Simulation summary

Compound & Symmetry & Theory & Result \\
\hline
Ca2CdO3 & Immm & r²SCAN & static dielectric constant κ 15.0 \\
Al2SSe2 & Cc & LDA & formation enthalpy -0.96 eV/atom \\
Hf2CSb & P63/mmc & PBEsol & mean density of states in a window of roughly ±0.2 eV centred on E_F 0.454 states/eV per atom \\
LaCo2Ge2 & I4/mmm & PBEsol & V/N 16.5 A^3/atom \\